Calculated properties

1. InGe3N5 (Pm): DFT (r2SCAN) formation energy -0.1 eV/atom